Calculations on K₂NaGa₃Te₆ (space group C2/m) with LDA (remark: doubtful: it includes the strain energy of another functional's geometry) yield a ΔHf of -0.45 eV/atom.
With r²SCAN, we obtain for the (100) facet of RuB₂ (space group Pmmn) (7.1 Å film) a workfunction of 4.91 eV.
With BEEF-vdW, we obtain for AgHgSI (space group Pmma) a ΔHf of -0.27 eV/atom.
Calculations on a (110)-cut slab of AgCu₃ (about 8 Å thick ({100} on the underlying cubic axes), with In for the outermost Ag) with GGA-PBEsol yield a workfunction of 4.53 eV.
With SOGGA11, we obtain for a neutral Mg vacancy (VMg) (next to 3 S and 1 Se) in Mg₂Zn₃S₄Se (space group Cm) (30-atom cell) a largest atomic spin magnetic moment of 0.001 μB.
Calculations on Pb4SeTe3 (space group Cmmm) with GGA-PBEsol yield a V/N of 32.1 Å³ per atom.
Calculations on K₂NaCrH₆ (space group Fm3̄m) with GGA-PBEsol yield an effective mass of electrons of 0.69 m_0.
Calculations on the (100) facet of PtCu₃Zn (space group C2/m) (8.2 Å film) with HSEsol yield a density of states within about 0.2 eV of the Fermi energy of 0.232 states/eV per atom.
Calculations on the (100) facet of K2NiF4-type Ba₂SnO₄ (10.4 Å film) with HSE12 yield a CBM depth below vacuum of 1.41 eV.
Calculations on the (100) facet of Cs₂CuMnCl₆ (space group I4/mmm) (14.4 Å film) with EV93 yield a magnetization M of 0.40 μ_B/atom.
With SG4, we obtain for CuAgIn₂Te₄ (space group Pm) a density of states within about 0.4 eV of the Fermi energy of 0.179 states/eV per atom.
With r2SCAN+D3(BJ), we obtain for a neutral Se-on-S antisite in NbW3S2Se6 (space group Imm2) (24-atom cell, from the pure elements) a formation energy E_f of 0.52 eV.
With r²SCAN, we obtain for the (112̄0) facet of LaRh₂CoGa₄ (space group R3̄m) (4.2 Å film) a workfunction of 3.91 eV.
Calculations on Ir₄PtAl₅ (space group P4/mmm) with GGA-PBEsol yield a density of states within about 0.2 eV of the Fermi energy of 0.195 states/eV per atom, a GH of 100.5 GPa, a polycrystalline Young's modulus (Hill) of 263.8 GPa, an elastic tensor component C11 of 409.2 GPa, an elastic tensor component C12 of 120.8 GPa and an elastic tensor component C13 of 198.7 GPa.
Calculations on a (101̄1)-cut slab of Co₂PdNi₂ (about 9 Å thick (on the ordered crystal's own axes), with Ru for the outermost Pd) with AM05 yield a magnetization M of 1.06 μ_B/atom.
With GGA-PBEsol, we obtain for a neutral native Tl interstitial (Tlᵢ) in Fr₂ScTlBr₆ (space group Fm3̄m) (30-atom cell) a calculated widest band gap in the vicinity of the Fermi level of 2.242 eV and a calculated energy gap between occupied and unoccupied states of 0.000 eV.
With r2SCAN+SOC, we obtain for a S substitutional on Te (STe) (8-fold site) in Ni₆GeTe₂ (space group I4mm) (1 in 8) (remark: doubtful: it includes the strain energy of another functional's geometry) a substitution energy of -0.37 eV.
Calculations on Mg₈C₈GeN₁₅ (space group P1) (middle pair) with HISS (remark: doubtful: it includes the strain energy of another functional's geometry) yield a pair binding energy (negative = bound) of -3.224 eV.
Calculations on a Sb substitutional on Se (SbSe) (site 4 of 4) in HfZr₂TaSe₈ (space group C2/m) (1 in 16) with r2SCAN+D3(BJ) (remark: doubtful) yield a substitution energy of 2.54 eV.
With r2SCAN+SOC, we obtain for the (110) surface of La3Pd (space group Cmcm) (3.7 Å film) a density of states within about 0.4 eV of the Fermi energy of 2.000 states/eV per atom.
Calculations on a neutral Al vacancy (VAl) (site 2 of 2) in Sc₄Al₃N₇ (space group C2/m) (42-atom cell, from the pure elements) with HSE (remark: doubtful: it includes the strain energy of another functional's geometry) yield a formation energy E_f of 9.58 eV.
With r²SCAN, we obtain for MgHf₂C (space group R3̄m) a density of states within about 0.4 eV of the Fermi energy of 0.413 states/eV per atom.
Calculations on a freestanding sheet of Zr₄S₅SeTe₂ (space group Pm) (1 layer) with r2SCAN+D3(BJ) yield a ΔHf of -1.55 eV/atom.
With optB88-vdW, we obtain for a sheet of Te2O3F2 (space group P-1) (1 layer) a VBM depth below vacuum of 7.46 eV.
Calculations on the (100) facet of Ta₈Nb₃ (space group C2/m) (7.7 Å film) with HISS yield a workfunction of 3.84 eV.
Calculations on Sb₂SSeTe (space group Pm) with r2SCAN+D3(BJ) yield a ΔHf of -0.24 eV/atom.
With HISS, we obtain for the (110) facet of KHSeO₃ (space group P1̄) (10.0 Å film) (remark: doubtful: it includes the strain energy of another functional's geometry) a surface energy of 0.19 J/m2.
With LDA, we obtain for neutral interstitial H (Hᵢ) in Ga₄Al₃P₃As₄ (space group Cm) (28-atom cell, from the pure elements) (remark: doubtful: it includes the strain energy of another functional's geometry) a formation energy E_f of 1.43 eV.
With r²SCAN, we obtain for a vanadium substitutional on Mo in Ta₅Mo (space group P3̄m1) (1 in 6) an a of 4.629 Å, a c lattice constant of 5.677 Å, an average distance from the dopant site to its 8 nearest neighbors of 2.821 Å and a relative variation of the volume per atom of -0.286 %.
With HSEsol, we obtain for the (010) facet of KNO₂ (space group P2₁/c) (9.5 Å film) (remark: doubtful: it includes the strain energy of another functional's geometry) a surface energy of 0.20 J/m2.
Calculations on the (101̄0) facet of CsK₂At₃ (space group P3̄m1) (18.1 Å film) with r²SCAN yield a CBM depth below vacuum of 1.86 eV.
Calculations on a neutral Li interstitial in Mg2Ga3AlO8 (space group C2/m) (28-atom cell, from the pure elements) with GGA-PBEsol yield a formation energy E_f of 2.11 eV.